Calculated properties

Q: What does PBE give for SnSi5C6 (Cm)?
A: The calculated minimum direct energy gap is 1.239 eV.